Simulation summary

## bare, unpassivated (0001) surface of the α polymorph of Al2O3, surface O atom (bonded to 3 Al, and to W of the adsorbate; 0.2 Å below the adsorbate-free surface's top heavy atom; one of 2 alike) beside the adsorbed product of the step WF5* → WF4* + F* (earlier: WF6 dissociates at its bond to F), coverage = 0.73/nm2
r2SCAN+rVV10 results
remark: the product may have lower forms
shortest bond length O-Al: 1.85 Å
longest bond length O-Al: 1.99 Å
bond length O-W (to the adsorbate): 2.08 Å